Calculations on BaSrCdAsP in Cmc2₁ with r2SCAN+rVV10 yield a 11 component of the elastic stiffness tensor in Voigt notation of 100 GPa, a 12 component of the elastic stiffness tensor in Voigt notation of 33.1 GPa, a 13 component of the elastic stiffness tensor in Voigt notation of 26.6 GPa, a 22 component of the elastic stiffness tensor in Voigt notation of 79.9 GPa, a 23 component of the elastic stiffness tensor in Voigt notation of 30.9 GPa and a 33 component of the elastic stiffness tensor in Voigt notation of 58.0 GPa.
With DFT-r2SCAN, we obtain for FeMo3S4 in P-1 a 11 component of the elastic stiffness tensor in Voigt notation of 209 GPa, a 12 component of the elastic stiffness tensor in Voigt notation of 44.4 GPa, a 13 component of the elastic stiffness tensor in Voigt notation of 58.6 GPa, a 22 component of the elastic stiffness tensor in Voigt notation of 199 GPa, a 23 component of the elastic stiffness tensor in Voigt notation of 53.0 GPa and a 33 component of the elastic stiffness tensor in Voigt notation of 220 GPa.